* monoclinic MnSe₄Sn in C2/m, neutral V_{Se} (next to 2 Mn and 1 Sn), 36-atom cell: r2SCAN+rVV10 density of states within about 0.4 eV of the Fermi level 0.205 states/eV per atom, spin polarisation near the Fermi level 53.50 %, net spin moment of the cell 19.47 μB, largest spin moment on one atom 3.805 μB
* Fr4AuCl3 in Cmmm: RS-DDH computed widest gap near the Fermi level 4.873 eV, computed gap between filled and empty levels 4.873 eV
* Mg3SeS2 in Pm: DSH computed band gap 4.9 eV
* tetragonal AuBr₆Cs₂Mn (100) surface in I4/mmm, 11.6 Å film: r²SCAN surface energy 0.1 J/m2
* monoclinic Ag₂S₅Sr₂Zr in C2/m, neutral Zr_{Sr}, 30-atom cell, from the pure elements: PET-OMat-S (machine-learned potential) defect formation energy 2.3 eV
* orthorhombic AgCuIr₂Ni₁₂ in Cmmm: GGA-PBEsol computed band gap 0.0 eV
* cubic inverse perovskite Ca₃GeO, Ba_{Ca}, 1 in 21: mBEEF (remark: doubtful: it includes the strain energy of another functional's geometry) substitution energy 0.8 eV
* I₂S₂Ti, Hf_{Ti} in a sheet, 1 in 8: HSE computed widest gap near the Fermi level 1.815 eV, computed gap between filled and empty levels 1.815 eV
* ZnReF6 in R-3: GGA-PBEsol shear modulus (Hill average) 21.90 GPa, Young's modulus (Hill average) 50.01 GPa, elastic constant C11 44.77 GPa, elastic constant C12 -4.95 GPa, elastic constant C13 23.43 GPa, elastic constant C33 68.68 GPa
* monoclinic MoNb₂W₈ (001) surface in C2/m, 6.8 Å film: GGA-PBEsol density of states within about 0.2 eV of the Fermi level 0.968 states/eV per atom
* wurtzite InSb in P63mc: GGA-PBEsol shear modulus (Hill average) 20.01 GPa, Young's modulus (Hill average) 51.92 GPa, elastic constant C11 71.39 GPa, elastic constant C12 31.68 GPa, elastic constant C13 23.50 GPa, elastic constant C33 85.06 GPa; vs experimental value: InSb (zincblende, F-43m): shear modulus 24.2 GPa (isotropic polycrystal average), Young's modulus 61.9 GPa (isotropic polycrystal average)
* trigonal InSn₂Te₃ (112̄0) surface in P3̄m1, 6.6 Å film: r²SCAN work function 4.5 eV
* monoclinic titanium trisulphide in P2₁/m, Co_{Ti}, 1 in 8: SOGGA (remark: doubtful: it includes the strain energy of another functional's geometry) substitution energy 4.5 eV
* Sc4InBiN2 in P-6m2, (11-20) surface, 4.9 Å film: r2SCAN+SOC work function 3.5 eV
* InGaSSe in P2/m, Mg substituting for In, 1 in 8: HSE (remark: doubtful: it includes the strain energy of another functional's geometry) substitution energy 0.5 eV
* Ba2La4Sb3O2 in I4/mmm, neutral O vacancy, 33-atom cell: GGA-PBEsol density of states within about 0.4 eV of the Fermi level 0.551 states/eV per atom